Simulation summary

DFT-PBEsol gives CuIr3Ti2Si4 (space group P-4m2) (cell parameters taken from Zr2Ir3CuSi4) an electronic DOS in a window of about ±0.2 eV centered on the Fermi energy of 0.560 states/eV per atom, an elastic stiffness constant C11 of 186.4 GPa, an elastic stiffness constant C12 of 110.5 GPa, an elastic stiffness constant C13 of 181.4 GPa, an elastic stiffness constant C33 of 168.3 GPa and an elastic stiffness constant C44 of 36.79 GPa. DFT-HSE06 gives RhRuHf4 (space group P4/mmm) an electronic DOS in a window of about ±0.2 eV centered on the Fermi energy of 0.487 states/eV per atom. DFT-HSE06 gives GaAu6 (space group R-3) an electronic DOS in a window of about ±0.2 eV centered on the Fermi energy of 0.242 states/eV per atom. DFT-HSE06 gives CrHf2 (space group C2/m) an electronic DOS in a window of about ±0.2 eV centered on the Fermi energy of 0.503 states/eV per atom. LAK gives NiPtFe3Cr (space group Pm) (remark: doubtful) an electronic DOS in a window of about ±0.2 eV centered on the Fermi energy of 0.703 states/eV per atom, a degree of spin polarisation around E_F of -27.28 % and a maximum local spin moment of 3.097 μB. DFT-HSE06 predicts that LuSnO (space group P4/nmm) has an electronic DOS in a window of about ±0.2 eV centered on the Fermi energy of 0.156 states/eV per atom. DFT-PBEsol predicts that Co7Ti (space group Fm-3m) ((001) in-plane biaxial strain of -0.75%) has an electronic DOS in a window of about ±0.2 eV centered on the Fermi energy of 1.235 states/eV per atom, a degree of spin polarisation around E_F of -45.58 %, a maximum local spin moment of 1.366 μB, a MCA energy (positive for easy-axis anisotropy) of 0.011 meV/atom, a magnetocrystalline anisotropy constant K (K > 0 for an easy axis) of 0.160 MJ/m³ and a μ_orb of the most magnetic element of 0.057 μB. SCAN predicts that MnCrW2 (space group Fm-3m) (cell parameters taken from Nb2CrMn) has an electronic DOS in a window of about ±0.2 eV centered on the Fermi energy of 0.797 states/eV per atom, a mean Fermi velocity ⟨v_F⟩ of 3.604 10⁵ m/s, a degree of spin polarisation around E_F of 50.24 % and a maximum local spin moment of 2.394 μB. MS-PBEl predicts that SnGa (space group P-6m2) has an electronic DOS in a window of about ±0.2 eV centered on the Fermi energy of 0.475 states/eV per atom. r2SCAN+D3(BJ) predicts that titanium diselenide (space group P63mc) (under biaxial strain of -3% in the (0001) plane, other dimensions fixed) has an electronic DOS in a window of about ±0.2 eV centered on the Fermi energy of 0.283 states/eV per atom, an energy relative to the unstrained structure of 20.62 meV/atom and a mean in-plane stress σ_∥ (positive = tensile) of -4.736 GPa. DFT (LDA) predicts that TaGe (space group Fm-3m) has an electronic DOS in a window of about ±0.2 eV centered on the Fermi energy of 0.639 states/eV per atom and a mean Fermi velocity ⟨v_F⟩ of 5.789 10⁵ m/s. r2SCAN+SOC predicts that V2TaGe6 (space group C222) (on the lattice of Hf2TaGe6) has an electronic DOS in a window of about ±0.2 eV centered on the Fermi energy of 0.541 states/eV per atom. DFT-r2SCAN predicts that tetragonal Mo2B (space group I4/mcm) (-3% biaxial strain in the (100) plane) (remark: doubtful: the k-mesh, or the interpolation on it, may be too coarse) has an electronic DOS in a window of about ±0.2 eV centered on the Fermi energy of 0.637 states/eV per atom. DFT-PBEsol predicts that Ga2AlN2P (space group P3m1) has an electronic DOS in a window of about ±0.2 eV centered on the Fermi energy of 0.075 states/eV per atom. DFT-PBEsol predicts that ZnNiN (space group P4/mmm) (on the lattice of MgNiN) (remark: doubtful: the average over energy may be far from the value at the Fermi level itself, and can even change the other way) has an electronic DOS in a window of about ±0.2 eV centered on the Fermi energy of 0.752 states/eV per atom. DFT-r2SCAN predicts that Ga2Ni4FeMn (space group P4/mmm) has an electronic DOS in a window of about ±0.2 eV centered on the Fermi energy of 0.399 states/eV per atom, a degree of spin polarisation around E_F of -11.03 %, a maximum local spin moment of 3.750 μB and a μ_orb of the most magnetic element of 0.017 μB. PBEsol+SOC gives Co2ReSi (space group Fm-3m) (cell parameters taken from MnCo2Si) an electronic DOS in a window of about ±0.2 eV centered on the Fermi energy of 1.558 states/eV per atom, a maximum local spin moment of 0.389 μB and a maximum on-site orbital magnetic moment (absolute value) of 0.044 μB. DFT-r2SCAN gives ScSbS (space group P4/nmm) (on the lattice of ScAsS) (remark: doubtful: the k-mesh, or the interpolation on it, may be too coarse) an electronic DOS in a window of about ±0.2 eV centered on the Fermi energy of 0.076 states/eV per atom. rev-vdW-DF2 predicts that Re2GaC (space group P-6m2) has an electronic DOS in a window of about ±0.2 eV centered on the Fermi energy of 0.703 states/eV per atom and a mean Fermi velocity ⟨v_F⟩ of 4.167 10⁵ m/s. MVS predicts that Ni6CrAs (space group P4/mmm) (cell parameters taken from CrNi6Sb) (remark: doubtful: the cells may be in different spin or electronic states, so their differences needn't come from the stated change) has an electronic DOS in a window of about ±0.2 eV centered on the Fermi energy of 0.922 states/eV per atom and a degree of spin polarisation around E_F of -7.65 %. DFT-r2SCAN gives CrSi2-type tantalum digermanide an electronic DOS in a window of about ±0.2 eV centered on the Fermi energy of 0.342 states/eV per atom, an arithmetic mean of the Voigt and Reuss shear moduli of 117.6 GPa, an E_VRH of 284.8 GPa, an elastic stiffness constant C11 of 297.7 GPa, an elastic stiffness constant C12 of 78.14 GPa and an elastic stiffness constant C13 of 79.80 GPa. DFT (LDA) gives Zr2I4BrCl (space group Pm) (at 6 GPa) an electronic DOS in a window of about ±0.2 eV centered on the Fermi energy of 0.368 states/eV per atom. TM gives LaAu2AgGa2 (space group P-3m1) an electronic DOS in a window of about ±0.2 eV centered on the Fermi energy of 0.553 states/eV per atom. DFT (LDA) gives MoNbS4 (space group R3m) (+4.5% shear, axes [11-20] and [1-100]) an electronic DOS in a window of about ±0.2 eV centered on the Fermi energy of 0.443 states/eV per atom.